Calculated properties

At the r2SCAN meta-GGA level, Y6Ge2Se3S [C2/m] shows a mean Bader basin volume V_Bader of Y of 16.0 Å3, a mean Bader basin volume V_Bader of Ge of 33.8 Å3, a mean Bader basin volume V_Bader of Se of 32.6 Å3 and a mean Bader basin volume V_Bader of S of 28.9 Å3.

At the r2SCAN meta-GGA level, Ti3Ni12Ga [P-6m2] shows a mean Bader basin volume V_Bader of Ti of 8.8 Å3, a mean Bader basin volume V_Bader of Ni of 11.9 Å3 and a mean Bader basin volume V_Bader of Ga of 11.0 Å3.

According to r2SCAN+rVV10, RbTaCl6 [R-3m] has a mean Bader basin volume V_Bader of Rb of 27.7 Å3, a mean Bader basin volume V_Bader of Ta of 10.7 Å3 and a mean Bader basin volume V_Bader of Cl of 30.7 Å3.

At the r2SCAN meta-GGA level, AgCoLa [C2/m] shows a mean Bader basin volume V_Bader of La of 23.6 Å3, a mean Bader basin volume V_Bader of Co of 17.0 Å3 and a mean Bader basin volume V_Bader of Ag of 24.6 Å3.